Simulation summary

Al₃O₄ (#227) / PBEsol (remark: doubtful) / DOS within ~0.4 eV of EF: 0.238 states/eV per atom